amorphous Ga-Zn oxide (Ga:Zn = 2:1), O atom (bonded to 3 Ga; 2.70 Å from the defect) at an O vacancy (charge +2; the missing O was bonded to 2 Ga and 1 Zn; nearest metals Ga at 1.9 Å, Ga at 2.1 Å, Zn at 2.5 Å, Ga at 3.4 Å and Ga at 3.5 Å)
functional: DFT-r2SCAN
remark: not checked against measurements; a learned potential made the glass; without the cell's charged background, about 0.2 eV higher per unit of positive charge; with the core hole its sign may differ
O 1s BE shift (initial state only) vs. mean O BE of the defect-free film: 0.34 eV
O 1s BE shift (initial state only, same atom, defective minus pristine): 0.47 eV

amorphous Ga-Zn oxide (Ga:Zn = 1:5), O atom (bonded to 1 Ga and 3 Zn; 3.12 Å from the defect) at an O vacancy holding one H (charge +1; as H on metal; the missing O was bonded to 1 Ga and 3 Zn; nearest metals Zn at 1.7 Å, Zn at 2.1 Å, Zn at 2.2 Å, Ga at 3.0 Å and Zn at 3.4 Å)
functional: DFT-r2SCAN
remark: not checked against measurements; a learned potential made the glass; without the cell's charged background, about 0.2 eV higher per unit of positive charge; with the core hole its sign may differ
O 1s BE shift (initial state only) vs. mean O BE of the defect-free film: 0.61 eV
O 1s BE shift (initial state only, same atom, defective minus pristine): 0.00 eV

amorphous phase of In-Ga-Zn-O with 4:1:1 cation stoichiometry, O atom (bonded to 2 In and 1 Ga; 3.28 Å from the defect) at interstitial H (charge -1; as a hydroxyl; nearest metals Zn at 2.4 Å, In at 2.6 Å, In at 2.7 Å, In at 3.0 Å and In at 3.3 Å)
functional: DFT-r2SCAN
remark: not checked against measurements; a learned potential made the glass; metals trap two of the electrons, and in HSE06 such forms are almost never as stable as charge +1; includes a lasting rearrangement of the glass; without the cell's charged background, about 0.2 eV higher per unit of positive charge; with the core hole its sign may differ
O 1s BE shift (initial state only) vs. mean O BE of the defect-free film: 0.12 eV
O 1s BE shift (initial state only, same atom, defective minus pristine): 0.10 eV

a-InGaO (In:Ga = 3:1), O atom (neighbours Ga at 1.85 Å (which has 4 O), In at 2.14 Å (5 O), In at 2.18 Å (5 O); 2.61 Å from the defect) at an O vacancy (charge 0; the missing O was bonded to 3 In and 1 Ga; nearest metals In at 1.5 Å, In at 2.4 Å, Ga at 2.5 Å, In at 2.6 Å and In at 2.8 Å)
functional: DFT-r2SCAN
remark: not checked against measurements; a learned potential made the glass; it may ionize in a larger cell; includes a lasting rearrangement of the glass; with the core hole its sign may differ
O 1s BE shift (initial state only) vs. mean O BE of the defect-free film: 0.36 eV
O 1s BE shift (initial state only, same atom, defective minus pristine): 0.66 eV

amorphous phase of In-Ga-Zn-O with 1:4:1 cation stoichiometry, O atom (bonded to 2 Ga and 2 Zn; 2.64 Å from the defect) at an O vacancy holding one H (charge +1; as H on metal; the missing O was bonded to 1 In, 1 Ga and 2 Zn; nearest metals Zn at 1.9 Å, Zn at 1.9 Å, In at 2.2 Å, Ga at 2.5 Å and Ga at 3.6 Å)
functional: DFT-r2SCAN
remark: not checked against measurements; a learned potential made the glass; without the cell's charged background, about 0.2 eV higher per unit of positive charge; with the core hole its sign may differ
O 1s BE shift (initial state only) vs. mean O BE of the defect-free film: 0.51 eV
O 1s BE shift (initial state only, same atom, defective minus pristine): 0.09 eV

a-InZnO (In:Zn = 1:5), O atom (bonded to 3 Zn; 3.19 Å from the defect) at an O vacancy with one H 2.2 Å away (charge -1; as H on metal; the missing O was bonded to 4 Zn; the metals nearest to the vacant site are Zn at 1.6 Å, Zn at 1.6 Å, Zn at 1.9 Å, Zn at 2.3 Å and Zn at 3.4 Å)
functional: DFT-r2SCAN
remark: not checked against measurements; a learned potential made the glass; it may ionize in a larger cell; metals trap two of the electrons, and in HSE06 such forms are almost never as stable as charge +1; without the cell's charged background, about 0.2 eV higher per unit of positive charge; with the core hole its sign may differ
O 1s BE shift (initial state only) vs. mean O BE of the defect-free film: -0.40 eV
O 1s BE shift (initial state only, same atom, defective minus pristine): 0.09 eV

a-InZnO (In:Zn = 5:1), O atom (bonded to 4 In; to 3 In without the defect; 3.33 Å from the defect) at an O vacancy holding two H (charge +2; as one H on metal and a hydroxyl; the missing O was bonded to 2 In and 1 Zn; nearest metals Zn at 1.9 Å, In at 2.3 Å, In at 2.5 Å, Zn at 2.7 Å and In at 3.4 Å)
functional: DFT-r2SCAN
remark: not checked against measurements; a learned potential made the glass; without the cell's charged background, about 0.2 eV higher per unit of positive charge; with the core hole its sign may differ
O 1s BE shift (initial state only) vs. mean O BE of the defect-free film: -0.22 eV
O 1s BE shift (initial state only, same atom, defective minus pristine): 0.28 eV

a-InZnO (In:Zn = 1:2), O atom (bonded to 1 In and 3 Zn; 2.92 Å from the defect) at interstitial H (charge -1; as a hydroxyl; nearest metals Zn at 2.5 Å, Zn at 2.5 Å, In at 2.7 Å, In at 2.9 Å and Zn at 3.0 Å)
functional: DFT-r2SCAN
remark: not checked against measurements; a learned potential made the glass; it may ionize in a larger cell; metals trap two of the electrons, and in HSE06 such forms are almost never as stable as charge +1; includes a lasting rearrangement of the glass; without the cell's charged background, about 0.2 eV higher per unit of positive charge; with the core hole its sign may differ
O 1s BE shift (initial state only) vs. mean O BE of the defect-free film: 0.12 eV
O 1s BE shift (initial state only, same atom, defective minus pristine): 0.02 eV

amorphous phase of In-Ga-Zn-O with 2:3:1 cation stoichiometry, O atom (bonded to 1 In and 2 Ga; 3.58 Å from the defect) at an O vacancy holding one H (charge -1; as H on metal; the missing O was bonded to 1 In and 2 Ga; nearest metals In at 1.8 Å, Ga at 1.8 Å, Ga at 2.4 Å, Zn at 2.8 Å and In at 2.9 Å)
functional: DFT-r2SCAN
remark: not checked against measurements; a learned potential made the glass; metals trap two of the electrons, and in HSE06 such forms are almost never as stable as charge +1; without the cell's charged background, about 0.2 eV higher per unit of positive charge; with the core hole its sign may differ
O 1s BE shift (initial state only) vs. mean O BE of the defect-free film: -0.55 eV
O 1s BE shift (initial state only, same atom, defective minus pristine): 0.03 eV

a-InGaO (In:Ga = 2:1), O atom (bonded to 3 In; 2.95 Å from the defect) at an O vacancy (charge +2; the missing O was bonded to 2 In and 1 Ga; nearest metals Ga at 2.1 Å, In at 2.3 Å, In at 2.4 Å, In at 3.4 Å and In at 3.6 Å)
functional: DFT-r2SCAN
remark: not checked against measurements; a learned potential made the glass; without the cell's charged background, about 0.2 eV higher per unit of positive charge; with the core hole its sign may differ
O 1s BE shift (initial state only) vs. mean O BE of the defect-free film: 0.21 eV
O 1s BE shift (initial state only, same atom, defective minus pristine): 0.50 eV

amorphous phase of In-Ga-Zn-O with 5:1:3 cation stoichiometry, O atom (bonded to 4 In and 1 Zn; 2.76 Å from the defect) at an O vacancy holding one H (charge +1; as H on metal; the missing O was bonded to 2 In and 2 Zn; nearest metals Zn at 1.8 Å, In at 2.2 Å, In at 2.2 Å, Zn at 2.9 Å and Zn at 3.5 Å)
functional: DFT-r2SCAN
remark: not checked against measurements; a learned potential made the glass; without the cell's charged background, about 0.2 eV higher per unit of positive charge; with the core hole its sign may differ
O 1s BE shift (initial state only) vs. mean O BE of the defect-free film: 0.07 eV
O 1s BE shift (initial state only, same atom, defective minus pristine): 0.27 eV

amorphous In-Ga-Zn oxide (In:Ga:Zn = 3:2:1), O atom (bonded to 2 In and 2 Ga; 2.53 Å from the defect) at an O vacancy holding one H (charge -1; as H on metal; the missing O was bonded to 2 In and 2 Ga; nearest metals Ga at 1.6 Å, Ga at 1.7 Å, In at 2.5 Å, In at 2.9 Å and In at 3.5 Å)
functional: DFT-r2SCAN
remark: not checked against measurements; a learned potential made the glass; metals trap two of the electrons, and in HSE06 such forms are almost never as stable as charge +1; includes a lasting rearrangement of the glass; without the cell's charged background, about 0.2 eV higher per unit of positive charge; with the core hole its sign may differ
O 1s BE shift (initial state only) vs. mean O BE of the defect-free film: 0.52 eV
O 1s BE shift (initial state only, same atom, defective minus pristine): 0.16 eV

amorphous phase of In-Ga-Zn-O with 2:1:1 cation stoichiometry, O atom (bonded to 2 Ga and 1 Zn; 2.93 Å from the defect) at an O vacancy with one H 2.3 Å away (charge -1; as H on metal; the missing O was bonded to 1 In, 1 Ga and 1 Zn; the metals nearest to the vacant site are Ga at 1.6 Å, In at 1.8 Å, Zn at 2.6 Å, Zn at 2.9 Å and Ga at 3.4 Å)
functional: DFT-r2SCAN
remark: not checked against measurements; a learned potential made the glass; metals trap two of the electrons, and in HSE06 such forms are almost never as stable as charge +1; without the cell's charged background, about 0.2 eV higher per unit of positive charge; with the core hole its sign may differ
O 1s BE shift (initial state only) vs. mean O BE of the defect-free film: 0.29 eV
O 1s BE shift (initial state only, same atom, defective minus pristine): -0.22 eV

a-GaZnO (Ga:Zn = 1:1), O atom (bonded to 1 Ga and 3 Zn; 3.27 Å from the defect) at an O vacancy (charge +2; the missing O was bonded to 2 Ga and 2 Zn; nearest metals Ga at 1.8 Å, Ga at 2.0 Å, Zn at 2.1 Å, Zn at 2.6 Å and Zn at 3.4 Å)
functional: DFT-r2SCAN
remark: not checked against measurements; a learned potential made the glass; without the cell's charged background, about 0.2 eV higher per unit of positive charge; with the core hole its sign may differ
O 1s BE shift (initial state only) vs. mean O BE of the defect-free film: 0.32 eV
O 1s BE shift (initial state only, same atom, defective minus pristine): 0.09 eV

a-InGaO (In:Ga = 1:1), O atom (bonded to 4 Ga; 2.57 Å from the defect) at an O vacancy with one H 3.7 Å away (charge -1; as H on metal; the missing O was bonded to 1 In and 2 Ga; the metals nearest to the vacant site are In at 1.5 Å, In at 2.0 Å, In at 2.4 Å, In at 3.3 Å and Ga at 3.3 Å)
functional: DFT-r2SCAN
remark: not checked against measurements; a learned potential made the glass; it may ionize in a larger cell; metals trap two of the electrons, and in HSE06 such forms are almost never as stable as charge +1; without the cell's charged background, about 0.2 eV higher per unit of positive charge; with the core hole its sign may differ
O 1s BE shift (initial state only) vs. mean O BE of the defect-free film: 0.44 eV
O 1s BE shift (initial state only, same atom, defective minus pristine): -0.12 eV

a-GaZnO (Ga:Zn = 5:1), O atom (bonded to 3 Ga; 3.05 Å from the defect) at an O vacancy (charge 0; the missing O was bonded to 3 Ga; nearest metals Ga at 1.6 Å, Ga at 1.7 Å, Ga at 2.3 Å, Ga at 3.2 Å and Ga at 3.3 Å)
functional: DFT-r2SCAN
remark: not checked against measurements; a learned potential made the glass; includes a lasting rearrangement of the glass; with the core hole its sign may differ
O 1s BE shift (initial state only) vs. mean O BE of the defect-free film: -0.21 eV
O 1s BE shift (initial state only, same atom, defective minus pristine): -0.28 eV